At the SG4 level, Ba3SrGe2Se8 [Pm] shows a mean atomic volume of 29.3 Å³ per atom.
According to MACE-MPA-0 (machine-learned potential), NbWTa₂C₄ [Cmmm] has a lowest optical-branch frequency at the BZ center (negative for an imaginary mode) of -59.88 1/cm.